DFT results

With r2SCAN meta-GGA, we obtain for Rh2IrZn [P4/mmm] a ⟨ε<sub>2</sub>^inter⟩ (800–2500 nm) of 76.
With r2SCAN meta-GGA, we obtain for Zn<sub>7</sub>Pd<sub>2</sub>Y<sub>3</sub> [R-3m, no. 166] a bare plasma frequency ω<sub>pl</sub> of 4.03 eV, a square root of the mean-square Fermi velocity of 4.49 ×10⁵ m/s, a ρ<sub>0λ</sub> product of 14.7 ×10⁻¹⁶ Ω m², a min. plasma freq. of 3.99 eV, a maximum plasma frequency of 4.04 eV and a figure of merit ρλ along the optimal transport axis of 14.5 ×10⁻¹⁶ Ω m².
Calculations on PtSr<sub>2</sub>As<sub>3</sub> [Fmmm, no. 69] with r²SCAN+rVV10 yield a number of 5d electrons per platinum atom in filled states of 9.2, a platinum 5d band centre (filled states only, Fermi level at zero) of -3.38 eV, a number of 4s electrons per arsenic atom in filled states of 1.7, an arsenic 4s band centre (filled states only, Fermi level at zero) of -11.15 eV, a number of 4p electrons per arsenic atom in filled states of 3.9 and an arsenic 4p band centre (filled states only, Fermi level at zero) of -3.25 eV.
With r2SCAN meta-GGA, we obtain for InZr<sub>3</sub>Sc<sub>3</sub> [P6<sub>3</sub>/m, no. 176] a heat of formation of -0.14 eV per atom.
With r2SCAN meta-GGA, we obtain for OsCe<sub>3</sub> [Pnma, no. 62] a number of 5d electrons per cerium atom in filled states of 2.3, a cerium 5d band centre (filled states only, Fermi level at zero) of -1.72 eV, a number of 4f electrons per cerium atom in filled states of 1.1, a cerium 4f band centre (filled states only, Fermi level at zero) of -0.53 eV, a number of 5d electrons per osmium atom in filled states of 6.9 and an osmium 5d band centre (filled states only, Fermi level at zero) of -2.42 eV.
Calculations on Fe<sub>2</sub>CaSiC [Cmcm, no. 63] with r2SCAN meta-GGA yield a heat of formation of -0.15 eV per atom.
Calculations on SnHfEuRaO<sub>6</sub> [F-43m, no. 216] with r²SCAN shifted to the HSE06 gap yield a long-wavelength refractive index of 1.96, an optical permittivity ε<sub>opt</sub> of 3.84, an index of refraction at 589 nm of 1.99, a V-number of 40, a threshold energy for direct absorption of 1 per micrometer of 3.98 eV and a theoretical absorption onset energy minus bandgap of 0.85 eV.
With r²SCAN+rVV10, we obtain for Tl<sub>2</sub>NaPSe<sub>4</sub> [I-42m, no. 121] a V<sub>zz</sub>(P) of 0.33 ×10²¹ V/m², an asymmetry parameter η of the P EFG tensor of 0.00, a V<sub>zz</sub>(Se) of 44.6 ×10²¹ V/m² and an asymmetry parameter η of the Se EFG tensor of 0.13.
With r²SCAN+rVV10, we obtain for Rb4AuBr7 [C2/m] a DOS at E<sub>F</sub> with SOC of 0.06 per eV per atom.
With HSE06 hybrid DFT, we obtain for VSc<sub>2</sub>ZnO<sub>6</sub> [P1, no. 1] a theoretical minimum direct band gap of 2.97 eV.
Calculations on SnAgLu [P6<sub>3</sub>mc, no. 186] with r2SCAN meta-GGA yield a V<sub>zz</sub>(Lu) of -4.03 ×10²¹ V/m², an asymmetry parameter η of the Lu EFG tensor of 0.00, a modulus of the lutetium nuclear quadrupole coupling e²Qq/h of 340 MHz, a highest Lu NQR frequency of 72.8 MHz, a V<sub>zz</sub>(Ag) of 0.58 ×10²¹ V/m² and an asymmetry parameter η of the Ag EFG tensor of 0.00.
With r²SCAN shifted to the HSE06 gap, we obtain for BeLiN [P2<sub>1</sub>/c, no. 14] a threshold energy for direct absorption of 1 per micrometer of 4.69 eV, a theoretical absorption onset energy minus bandgap of 0.80 eV, a threshold energy for direct absorption of 10 per micrometer of 5.26 eV, a direct optical absorption coefficient α at λ = 589 nm of 0.00 per μm and an ideal PCE at 0.5 μm absorber thickness (direct transitions only) of 0.0 %.
With r2SCAN meta-GGA, we obtain for Zr<sub>2</sub>MgY [P4mm, no. 99] a heat of formation of 0.05 eV per atom.
With r²SCAN+rVV10 shifted to the HSE06 gap, we obtain for PaAuCl<sub>6</sub> [P-1, no. 2] a long-wavelength refractive index of 1.95, an optical permittivity ε<sub>opt</sub> of 3.81, an index of refraction at 589 nm of 2.02, a zero-frequency electronic birefringence Δn(0) of 0.159, a birefringence Δn at 589 nm of 0.181 and a V-number of 17.
Calculations on FePd4Cu4 [I4/mmm] with r2SCAN meta-GGA yield a heat of formation of -0.11 eV per atom.
Calculations on Ru<sub>2</sub>VSc [Fm-3m, no. 225] with r2SCAN meta-GGA yield an imaginary part of the dielectric constant due to interband transitions at 3 eV of 26 and an imaginary part of the dielectric constant due to interband transitions at 5 eV of 13.